First-principles data

Within SevenNet-l3i5 (machine-learned potential), cubic YAg₂Al(110) surface in Fm-3m, #225 (d_slab = 11.9 Å) is found to have a surface energy of 1.0 J/m2.

Within DFT-r2SCAN, neutral antisite Pu on the In sublattice in tetragonal Pu₂Ni₂In in P4/mbm, #127 (supercell of 30 atoms) (remark: not the ground state) is found to have a density of states within about 0.4 eV of the Fermi level of 1.454 states/eV per atom, a spin polarisation near the Fermi level of 62.41 %, a net spin moment of the cell of 67.06 μB and a largest spin moment on one atom of 5.538 μB.

trigonal Ge₃Si₈C in P3m1, #156 was studied in revPBE0, where its computed widest gap near the Fermi level equals 0.498 eV and its computed gap between filled and empty levels equals 0.498 eV.

Co incorporated on the Ru sublattice in tetragonal CaRu₂Zn₂B in P4/mmm, #123 (site fraction 1/8) was studied in DFT-HSE06, where its density of states within about 0.4 eV of the Fermi level equals 0.354 states/eV per atom.

trigonal HfV₃In₂C₂(11-20) surface in P3m1, #156 (d_slab = 4.6 Å) was studied in DFT-r2SCAN, where its surface energy equals 2.0 J/m2.

Be incorporated on the Sn sublattice in cubic IrSn₂ in Fm-3m, #225 (x_Be = 12.5%) was studied in DFT-HSE06, where its density of states within about 0.4 eV of the Fermi level equals 0.391 states/eV per atom.

trigonal HfTi₃Si₂C₆ in P3m1, #156 was studied in DFT-r2SCAN, where its lattice constant a equals 3.287 Å and its lattice constant c equals 16.18 Å.

Within DFT-PBEsol, Tl4InI5 in Immm is found to have a bulk modulus of 18 GPa.

BaCu2Sb2Se6 in P-1 was studied in DFT-HSE06, where its lattice constant a equals 6.116 Å, its lattice constant b equals 7.334 Å, its lattice constant c equals 8.872 Å, its density equals 4.543 g/cm³, its mean distance to the nearest neighbour equals 2.518 Å and its shortest distance between two atoms equals 2.391 Å.

The (110) surface of Ta3Ni2 in I4/mmm (8.9 Å film) was studied in DFT-HSE06 (remark: doubtful: it includes the strain energy of another functional's geometry), where its surface energy equals 2.6 J/m2.

Within rVV10, tetragonal Pt₂Ni(001) surface in I4/mmm, #139 (d_slab = 5.5 Å) is found to have a computed band gap of 0.0 eV.

triclinic Ag₃AuHg₄S₄ in P-1, #2 was studied in DFT-r2SCAN, where its electron effective mass equals 0.26 m_e.